{"compound": "tetragonal Ta3Au4Cd3", "space_group": "P4/mmm, #123", "method": "DFT (PBEsol)", "magnetic moment [μ_B/atom]": 0.00}
{"compound": "Sr2MgOsO6", "space_group": "I4/m", "method": "r2SCAN meta-GGA", "magnetic moment [μ_B/atom]": 0.20}
{"compound": "half-Heusler HfCoBi", "space_group": "F-43m", "method": "r2SCAN+rVV10", "magnetic moment [μ_B/atom]": 0.00}
{"compound": "VTe4", "space_group": "P4/mcc", "method": "r2SCAN+rVV10", "magnetic moment [μ_B/atom]": 0.00}
{"compound": "monoclinic Na2In2Sb7As", "space_group": "P2_1/m, #11", "method": "HSEsol", "magnetic moment [μ_B/atom]": 0.00}
{"compound": "hexagonal MoTc6Ni", "space_group": "P-6m2, #187", "method": "DFT (PBEsol)", "magnetic moment [μ_B/atom]": 0.00}
{"compound": "Na2MgCrO4", "space_group": "Pc", "method": "r2SCAN+U", "magnetic moment [μ_B/atom]": 0.25}
{"compound": "trigonal Pt4Hf3S14", "space_group": "P-3, #147", "method": "r2SCAN+rVV10", "magnetic moment [μ_B/atom]": 0.00}
{"compound": "orthorhombic MgNi2Sc7ON7H2", "space_group": "Pmmm, #47", "method": "r2SCAN meta-GGA", "magnetic moment [μ_B/atom]": 0.00}
{"compound": "orthorhombic KNb3O8 (potassium triniobate)", "space_group": "Cmcm, #63", "method": "r2SCAN+rVV10", "magnetic moment [μ_B/atom]": 0.00}
{"compound": "Mg4HfN4", "space_group": "Cmcm", "method": "r2SCAN meta-GGA", "magnetic moment [μ_B/atom]": 0.00}
{"compound": "Cs8Ag", "space_group": "I4/m", "method": "r2SCAN meta-GGA", "magnetic moment [μ_B/atom]": 0.00}
{"compound": "NaLiBe2As2", "space_group": "P4/nmm", "method": "r2SCAN meta-GGA", "magnetic moment [μ_B/atom]": 0.00}
{"compound": "rhombohedral TbDyTe2", "space_group": "R-3m, #166", "method": "r2SCAN meta-GGA", "remark": "4f moments left out", "magnetic moment [μ_B/atom]": 0.00}
{"compound": "cubic scandium(III) oxide", "method": "r2SCAN0", "magnetic moment [μ_B/atom]": 0.00}
{"compound": "PbSn2PoTe2", "space_group": "I4/mmm", "method": "r2SCAN+rVV10", "magnetic moment [μ_B/atom]": 0.00}